Compound	System	Theory	Remark	Result
InGaZnO4 (amorphous, low density, 5.53 g/cm³)	O atom (bonded to 1 In, 2 Ga and 1 Zn at 1.91 to 2.23 Å), pristine, quenched model 6	LAK on r2SCAN geometries	such values missed their lab check; a learned potential made the glass	electric quadrupole coupling constant C_Q of the O-17 nucleus 2.61 MHz
am-Ga2O3	O atom (bonded to 3 Ga at 1.84 to 2.06 Å), pristine, quenched model 3	DFT-r2SCAN	such values missed their lab check; a learned potential made the glass	electric quadrupole coupling constant C_Q of the O-17 nucleus 5.80 MHz; electric field gradient asymmetry parameter 0.54